vdW-DF-C09 predicts that cotunnite-type CaH2 (Pnma) (+6.75% shear strain between [001] and [100]) has a calculated band gap of 2.91 eV.
GFN1-xTB (tight binding) gives ordered InP0.5As0.5 (P-4m2, tetragonal) (-2% uniaxial deformation along [001]) a lowest optical phonon at the zone centre (negative if imaginary) of 31.32 cm⁻¹.